Crystal, Space group, Functional, Computed band gap [eV]
K₂W₃Mo₃S₆, No. 174, DFT (r2SCAN), 0.39